First-principles data

RhAl (Pm-3m), O migration by the interstitial mechanism, at the highest saddle for diffusion in three dimensions, O next to 3 Al and 2 Rh by r²SCAN => lower vibrational energy ħω of O perpendicular to the migration path (host atoms fixed) 57 meV, higher vibrational energy ħω of O perpendicular to the migration path (host atoms fixed) 84 meV
monoclinic ZrO2, Re(Zr) defect, net spin moment: 2 μB for charge +1, 3 μB for charge 0 by HISS (remark: a lower electronic state was found; the host also self-traps holes; such values missed their lab check) => emission FWHM at 0 K for hole capture in charge state 0 0.46 eV
TiO2:La,Mo (rutile, 2 La_Ti + 1 Mo_Ti in 8 f.u.), lowest-energy configuration found, relaxed to zero stress, space group P1, parent rutile axes with a ≤ b by GGA-PBEsol (remark: not checked against measurements; the rutile cell is partly reconstructed; the cell is polar, so this may be a frozen ferroelectric's response; undoped rutile TiO2 comes out much too soft; includes local shifts around the defects) => ionic polarisation using formal charges 31.7 μC cm⁻²
La-doped wurtzite GaN with La on 16.7% of cation sites, (0001) film, +2% biaxial strain, one Ga40La8N48 SQS by GGA-PBEsol (remark: not checked against measurements) => ε11^S (static, ⊥ c) 14.08, c-axis static dielectric constant, strain-clamped 15.83
CoSi2 (Fm-3m), mode I cleavage on (311), fluorite phase, cleavage between atomic layers spaced by 0.40 Å, one face ending in cobalt and the other in silicon by r²SCAN (remark: may be of another magnetic state; r2SCAN probably overstates the clean faces' magnetism) => maximum atomic moment m_max at a rigid cleavage opening of 1.9 Å 0.57 μ_B, maximum atomic moment m_max at a rigid cleavage opening of 2.6 Å 0.81 μ_B, maximum atomic moment m_max at a rigid cleavage opening of 3.6 Å 0.89 μ_B, largest magnetic moment on any atom after complete rigid separation 0.90 μ_B
surface reaction CH3CH2CHC_ads → CH3CHCHC_ads + H_ads on TiN(100), N/Ti termination by harmonic transition-state theory on RPBE//rev-vdW-DF2 => log₁₀ of the forward rate constant kf (s⁻¹) at 200 °C -2.4, log₁₀ of the forward rate constant kf (s⁻¹) at 300 °C 0.2, log₁₀ of the forward rate constant kf (s⁻¹) at 400 °C 2.0, log10 of the reverse rate constant in s⁻¹ at 300 °C, per site at unit coverages 9.0
perovskite-type BaZrO3, pseudomorphic (001) layer, equibiaxial strain 0%, crystal symmetry I4/mcm, pseudocubic axis convention a ≤ b by PBEsol on r²SCAN+rVV10 geometries (remark: this method missed its lab check; its symmetry isn't settled) => electronic contribution to the permittivity along a 4.93, b-axis optical permittivity 4.93, ε^∞_cc 4.94
bare amorphous InGaZnO4, surface Zn atom (bonded to 3 O, and to O of the adsorbate; 1.5 Å below the adsorbate-free surface's top heavy atom) beside intact adsorbed CO2, coverage 0.86 per nm² by PBEsol ΔSCF on r²SCAN+rVV10 geometries (remark: its lab check passed, but had no case like this; one small patch, and a learned potential made the glass; its calibration, in a metal, may not carry over; a bond of the surface opens) => Zn 2p3/2 BE (vs. E_vac of the adsorbate-free surface, one-point calibration to experiment) 1027.33 eV
CH2 on Si(100)-(2×1) where every dimer carries one OH on one atom and one H on the other, the OH always on the same side of the row, coverage 0.85 per nm², reacted: its C on 2 Si, inserted into a surface bond, and in the surface 1 Si-Si bond opened by ωB97M-V//r²SCAN+rVV10 (remark: not checked against measurements; other products may be lower) => reaction energy for chemisorption from the gas, with reaction at the surface (negative = exothermic) -5.22 eV
gaseous AlMe2(OCH2CF3), name: dimethyl(2,2,2-trifluoroethoxo)aluminium by ωB97M-V//ωB97X-D3(BJ) (remark: not checked against measurements) => IP_vert 10.06 eV, AIE (cation rearranges) 8.87 eV, adiabatic electron affinity Eea 0.09 eV, anion vertical detachment energy 1.02 eV
the second transition state in the aqueous cleavage of the Al-O bond of [Al(OH)3-OSi(OH)3]⁻ (a cluster model of a silicate of Al) by H2O2 (keeping its O-O bond), 3 further explicit waters, etchant at 1 mol/L, a path on which the metal first binds the new group; at this point: 2 H transfers by ωB97M-V/SMD//B3LYP-D4 => WBI(Al–O_leaving) 0.37, intrinsic atomic orbital partial charge on the central aluminum atom 1.44 e, IAO atomic charge on the departing O atom -0.98 e
2L WSe2 (3R, AbA/BcB), -4% in-plane biaxial strain, sites labeled bottom to top, uppercase for anions and lowercase for cations by optB86b-vdW (remark: not checked against measurements) => theoretical VBM–CBM gap 1.19 eV
α-Al2O3 (R-3c), V(Al)-H(i), charge -2, C1 symmetry, local vibrational mode: the highest of 3, mainly a stretch of O-H by r²SCAN => fractional contribution of the defect's hydrogen atom to the kinetic energy of the mode 0.94, mode kinetic energy fraction on O at 0.99 Å from the defect's H 0.06, vibration angle of the defect's H atom with respect to the c-axis 84 degrees
surface reaction SiO(ads) → O(ads) + Si(ads) on Al/Sc-terminated Al3Sc(111) by RPBE//rev-vdW-DF2 => intrinsic activation energy of the surface step, from the adsorbed reactant 0.15 eV, ETS relative to the gas-phase reactant -1.85 eV
wurtzite ZnO with Mg on an Zn site paired with a vacant O site at the 180° domain wall on (21-30), IDB*, kink density 1 per 2.5 cells, wall displacement via kink migration, defect charge state q = 0, located at (0.333, 0.667, 0) and (0.333, 0.667, -0.5) in the non-polar reference (parent) cell, wall coverage one per 89 Å² by HSE06 on r²SCAN+rVV10 geometries (remark: not checked against measurements) => domain-wall step barrier through the defect, easier direction 0.133 eV, ΔE‡ of the domain-wall step through the defect, harder direction 0.408 eV, overall barrier to wall passage through the defect, lower-barrier direction 0.591 eV, largest overall uphill energy for the domain wall to get past the defect, harder of the two directions 1.009 eV, domain-wall propagation barrier in the absence of the defect, at equal wall area 0.486 eV
amorphous In-Ga-Zn-O (In:Ga:Zn = 2:1:1), O atom (bonded to 2 Ga and 2 Zn; 3.14 Å from the defect) at an O vacancy holding one H (charge +1; as H on metal; the missing O was bonded to 2 Ga and 1 Zn; nearest metals Ga at 1.8 Å, Zn at 1.9 Å, Ga at 2.6 Å, Ga at 2.7 Å and Ga at 3.7 Å) by HSE06 on r²SCAN geometries (remark: such values missed their lab check; a learned potential made the glass) => NQCC C_Q for ¹⁷O -3.37 MHz